Crystal	Method	Surface V_Se formation energy [eV]
1T-HfSe2	r2SCAN+D4	4.00